Simulation summary

- a free-standing (110) film of 6 cation layers cut from tetragonal (P42/nmc) HfO2, indexed on a 3.6 × 3.6 × 5.2 Å cell, with 2 H2O taken up on each face per 26 Å² cell: r2SCAN+rVV10 (remark: not checked against measurements; it may have no barrier to the lower form; sensitive to the arrangement of H; only metastable; the k-mesh can miss a band edge) ionization energy averaged over both surfaces 5.89 eV, EA (average of both surfaces) 0.70 eV, calculated band gap E_g (counting any surface states) 5.18 eV
- a free-standing (001) film of 2 cation layers cut from tetragonal (P42/nmc) Hf0.5Zr0.5O2, indexed on a 3.6 × 3.6 × 5.2 Å cell, Hf and Zr in alternate planes, with 2 H2O taken up on each face per 26 Å² cell: one-shot HSE06 on r2SCAN+rVV10 orbitals and geometries (remark: not checked against measurements; the film left that phase as it relaxed, and what it became depends on the search; sensitive to the arrangement of H; the k-mesh can miss a band edge) ionization energy averaged over both surfaces 6.49 eV, EA (average of both surfaces) 0.57 eV, calculated band gap E_g (counting any surface states) 5.91 eV
- a free-standing (101) film of 4 cation layers cut from anatase (I41/amd) TiO2, 2×1 cell, with 1 H2O taken up on each face per 39 Å² cell: one-shot HSE06 on r2SCAN+rVV10 orbitals and geometries (remark: this method missed its lab check; sensitive to the arrangement of H; the k-mesh can miss a band edge) mean bulk-based ionization potential (IP) of the top and bottom surfaces 7.89 eV
- unsupported (011) nanosheet comprising 8 cationic layers of m-ZrO2 (P21/c), at -3% biaxial strain, bare: r2SCAN+rVV10 (remark: not checked against measurements; the k-mesh can miss a band edge) ionization energy averaged over both surfaces 7.23 eV, EA (average of both surfaces) 2.96 eV, calculated band gap E_g (counting any surface states) 4.26 eV